Al₄TeSe₂S in P3m1 | LDA | formation enthalpy: -0.62 eV atom⁻¹
Ti₂CoAl₃ in P4mm, at a pressure of 2.5 GPa | GGA-PBEsol | volume: 14.1 Å³/atom
ordered Sn₀.₂₅Ge₀.₇₅O₂ in Cmmm, +2.4% [010] uniaxial strain | GGA-PBEsol | volume: 10.3 Å³/atom
In₄TeSeS₂ in P3m1 | SevenNet-l3i5+D3(BJ) (machine-learned potential) | elastic constant C44: 6.41 GPa